GaAl6N7 (R3m), at 20 GPa | PBEsol | orientationally averaged effective hole mass (harmonic average): 0.742 m₀
PbGe4S5 (I4/mmm, No. 139), at the lattice parameters of PbSn4S5 | PBEsol (remark: doubtful: the gap is so narrow that the bands may be inverted) | orientationally averaged effective hole mass (harmonic average): 0.138 m₀
ZrPt2NiGe4 (Pm, No. 6) | PBE | mean atomic volume: 17.3 Å³/atom
VS2 (P-3m1, No. 164), at the lattice parameters of SnS2 | HSEsol | total magnetic moment per atom: 0.33 μB/atom
ordered Ge0.75Si0.25 (P-3m1, No. 164), biaxial ε∥ = +2%, (11-20) plane | PBE0 (remark: doubtful: the step to a band edge, which was taken from another method's bands, may not hold here) | theoretical bandgap energy: 0.00 eV
ordered Hf0.75Zr0.25O2 (Pmm2, No. 25), biaxial ε∥ = +1.6%, (100) plane | PBE (remark: doubtful) | orientationally averaged effective hole mass (harmonic average): 1.206 m₀
Mg3Hf2O7 (Cmc2_1, No. 36), +4.5% biaxial strain in (001), no Poisson relaxation | PBE0@PBE | theoretical minimum vertical band gap: 5.978 eV
LaY (P-6m2), +3.6% biaxial strain in the (0001) plane | PBE | mean atomic volume: 37.0 Å³/atom
CsRbCd2F6 (Fm-3m, No. 225), under uniaxial strain of +1% in the [111] direction | HSE06@PBE | theoretical minimum vertical band gap: 5.091 eV
FeRhGe (P-62m, No. 189) | SevenNet-l3i5 (machine-learned potential) | incompressibility: 175 GPa
SnGeSi2O8 (C2, No. 5), biaxial ε∥ = +2.4%, (001) plane | PBEsol | orientationally averaged effective hole mass (harmonic average): 3.485 m₀ | E_strained − E_unstrained: 1.180 meV per atom | mean in-plane normal stress in the tension-positive convention: 0.792 GPa
InSb (P4/nmm, No. 129), at the lattice parameters of InBi | LDA | theoretical bandgap energy: 0.00 eV; vs expt.: unstrained InSb (sphalerite, F-43m): band gap = 0.18 eV (at Γ)
Na5CoSO2 (P4/mmm, No. 123), biaxial ε∥ = -1.5%, (001) plane | PBE0 | total magnetic moment per atom: 0.22 μB/atom
CO2 (P6_222, No. 180), external pressure of 9 GPa | GW (G0W0 from PBE) | theoretical minimum vertical band gap: 9.554 eV
GaInBN3 (P3m1, No. 156) | PET-OMAD-S (machine-learned potential) | stiffness matrix element C11: 102.1 GPa | stiffness matrix element C12: 270.0 GPa | stiffness matrix element C13: 124.5 GPa | stiffness matrix element C33: 445.3 GPa | stiffness matrix element C44: 45.26 GPa
Mn3Ge5As6 (I-4, No. 82) | PBE | maximum site-projected spin moment: 3.170 Bohr magnetons